MgFeP (space group P4/nmm) by r2SCAN → lightness (L*) 72, CIE a* 2, b* coordinate in CIELAB colour space 0.00, CIELAB chroma C* 2
Mg6PdPt (space group R-3m) by r2SCAN → lightness (L*) 76, CIE a* -2, b* coordinate in CIELAB colour space -15, CIELAB chroma C* 15
RhPdCu3 (space group Cm) by r2SCAN → lightness (L*) 85, CIE a* 1, b* coordinate in CIELAB colour space 4, CIELAB chroma C* 4
NbMnCoIr (space group Pmmm) by r2SCAN → lightness (L*) 78, CIE a* 1, b* coordinate in CIELAB colour space -4, CIELAB chroma C* 4
La4YTe5 (space group I4/m) by r2SCAN+rVV10 → lightness (L*) 52, CIE a* 13, b* coordinate in CIELAB colour space 16, CIELAB chroma C* 21
YbOsO3 (space group Cmcm) by r2SCAN → lightness (L*) 50, CIE a* 9, b* coordinate in CIELAB colour space 2, CIELAB chroma C* 9
Cu4AuGa (space group Pmmn) by r2SCAN → lightness (L*) 84, CIE a* 8, b* coordinate in CIELAB colour space 10, CIELAB chroma C* 13
Ag8Zn2Ga (space group C2/m) by r2SCAN → lightness (L*) 91, CIE a* 2, b* coordinate in CIELAB colour space 7, CIELAB chroma C* 7
La2Pt4Ga3Bi (space group P-4m2) by r2SCAN → lightness (L*) 78, CIE a* 3, b* coordinate in CIELAB colour space 11, CIELAB chroma C* 12
PdCuAu2 (space group Fm-3m) by r2SCAN → lightness (L*) 82, CIE a* 1, b* coordinate in CIELAB colour space 7, CIELAB chroma C* 8
V5Cr4Co (space group P4/mmm) by r2SCAN → lightness (L*) 80, CIE a* 0.00, b* coordinate in CIELAB colour space -2, CIELAB chroma C* 2
ErTiSi (space group P4/nmm) by r2SCAN → lightness (L*) 75, CIE a* 2, b* coordinate in CIELAB colour space -4, CIELAB chroma C* 4